Computed values

1. hexagonal HfPdGe (space group P6_3mc), neutral palladium-on-germanium antisite defect (PdGe), vs. pure elements, 36 atoms/cell: r2SCAN meta-GGA E_f 1.26 eV
2. cubic PdAuIn2(1 1 0) surface (space group Fm-3m), slab thickness = 4.7 Å: rev-vdW-DF2 workfunction 4.65 eV